Simulation summary

formula; symmetry; functional; result
tetragonal ZnNi12Ge3; P4/mmm; r2SCAN; "distance between the nearest nickel and germanium atoms 2.47 Å; first-neighbor distance r(Ni–Ni) 2.48 Å; distance between the nearest nickel and zinc atoms 2.50 Å"
tetragonal In2CuNaS4; I-4; r2SCAN; "distance between the nearest copper and sulfur atoms 2.34 Å; distance between the nearest indium and sulfur atoms 2.48 Å; distance between the nearest sodium and sulfur atoms 2.66 Å"
orthorhombic Pt3Rh3Hf2; Pmmm; r2SCAN; "distance between the nearest hafnium and rhodium atoms 2.76 Å; distance between the nearest rhodium and platinum atoms 2.77 Å; first-neighbor distance r(Pt–Pt) 2.79 Å"
triclinic C8H8Cl2CuNO2; P-1; r²SCAN+rVV10; distance between the nearest copper and chlorine atoms 2.22 Å
Ca2Sb3; Pnna; r²SCAN+rVV10; "first-neighbor distance r(Sb–Sb) 2.90 Å; distance between the nearest calcium and antimony atoms 3.21 Å"
cubic AgPd2Y; Fm-3m; r2SCAN; "distance between the nearest palladium and silver atoms 2.88 Å; distance between the nearest yttrium and palladium atoms 2.88 Å"
KNa2InCl6; R3; r²SCAN+rVV10; "distance between the nearest indium and chlorine atoms 2.53 Å; distance between the nearest sodium and chlorine atoms 2.70 Å; distance between the nearest potassium and chlorine atoms 2.98 Å"
orthorhombic AgGd2RbS4; Cmcm; r²SCAN+rVV10; "distance between the nearest silver and sulfur atoms 2.48 Å; distance between the nearest gadolinium and sulfur atoms 2.76 Å; distance between the nearest rubidium and sulfur atoms 3.16 Å"
monoclinic Ag2MgSr2; C2/c; r2SCAN; "distance between the nearest magnesium and silver atoms 2.88 Å; distance between the nearest strontium and silver atoms 3.37 Å"
cubic Pd7Te; Fm-3m; r2SCAN; "first-neighbor distance r(Pd–Pd) 2.81 Å; distance between the nearest palladium and tellurium atoms 2.81 Å"
tetragonal MnVZr2Ge2; P-4m2; r2SCAN; "distance between the nearest manganese and germanium atoms 2.61 Å; distance between the nearest vanadium and germanium atoms 2.61 Å; distance between the nearest zirconium and germanium atoms 2.78 Å"
monoclinic FeNbTi3; C2/m; r2SCAN; "distance between the nearest titanium and iron atoms 2.48 Å; first-neighbor distance r(Fe–Fe) 2.49 Å; distance between the nearest titanium and niobium atoms 2.77 Å"
orthorhombic PdNi6Co5; Cmmm; r2SCAN; "first-neighbor distance r(Co–Co) 2.32 Å; first-neighbor distance r(Ni–Ni) 2.43 Å; distance between the nearest cobalt and nickel atoms 2.45 Å; distance between the nearest cobalt and palladium atoms 2.55 Å"
orthorhombic Ga2CoFe5; Pbam; r2SCAN; "distance between the nearest iron and cobalt atoms 2.55 Å; first-neighbor distance r(Fe–Fe) 2.55 Å; distance between the nearest iron and gallium atoms 2.56 Å"
triclinic C10H6CuN6O8; P-1; r²SCAN+rVV10; "distance between the nearest carbon and hydrogen atoms 1.07 Å; distance between the nearest oxygen and nitrogen atoms 1.22 Å; distance between the nearest carbon and oxygen atoms 1.25 Å; first-neighbor distance r(N–N) 1.29 Å; distance between the nearest carbon and nitrogen atoms 1.32 Å; first-neighbor distance r(C–C) 1.38 Å"
rhombohedral Cu2PdMg2; R-3m; r2SCAN; "first-neighbor distance r(Cu–Cu) 2.56 Å; distance between the nearest magnesium and palladium atoms 2.63 Å"
tetragonal Ni14TiSi; P4/mmm; r2SCAN; "first-neighbor distance r(Ni–Ni) 2.44 Å; distance between the nearest nickel and silicon atoms 2.47 Å; distance between the nearest titanium and nickel atoms 2.48 Å"
rhombohedral Pt6Co7; R-3m; r2SCAN; "first-neighbor distance r(Co–Co) 2.37 Å; first-neighbor distance r(Pt–Pt) 2.54 Å; distance between the nearest cobalt and platinum atoms 2.61 Å"
Sc2Fe2Ga; Immm; r2SCAN; "first-neighbor distance r(Fe–Fe) 2.38 Å; distance between the nearest iron and gallium atoms 2.48 Å; distance between the nearest scandium and iron atoms 2.77 Å"
monoclinic VCsCl14; C2; r²SCAN+rVV10; "first-neighbor distance r(Cl–Cl) 2.00 Å; distance between the nearest vanadium and chlorine atoms 2.18 Å; distance between the nearest cesium and chlorine atoms 3.35 Å"
cubic VRh3S4; P-43m; r2SCAN; "distance between the nearest vanadium and sulfur atoms 2.21 Å; distance between the nearest rhodium and sulfur atoms 2.32 Å"
orthorhombic Np2MnN3; Immm; r2SCAN; "distance between the nearest manganese and nitrogen atoms 1.89 Å; distance between the nearest neptunium and nitrogen atoms 2.31 Å"
Fe2Pt9Cu; P4/mmm; r2SCAN; "distance between the nearest iron and platinum atoms 2.70 Å; first-neighbor distance r(Pt–Pt) 2.74 Å; distance between the nearest platinum and copper atoms 2.75 Å"
Ga(SO4)(OH); C2/c; r2SCAN; "distance between the nearest hydrogen and oxygen atoms 0.97 Å; distance between the nearest sulfur and oxygen atoms 1.47 Å; distance between the nearest gallium and oxygen atoms 1.90 Å"